First-principles data

H–Ge(100)(2×1) with one Ge–H bond per dimer atom, band of the symmetric N-C stretch of CH3 bonded to N (mixed with the rock of CH3 bonded to N; one mode per cell) at the reacting site after the step Ge-H* + SiMe3(NMe2) → Ge-NMe2* + SiHMe3, 1.3 nm² cell by DFT-PBEsol (remark: not checked against measurements; the product may have lower forms) => IR band intensity per simulation cell (electric field along the surface normal) 18 km/mol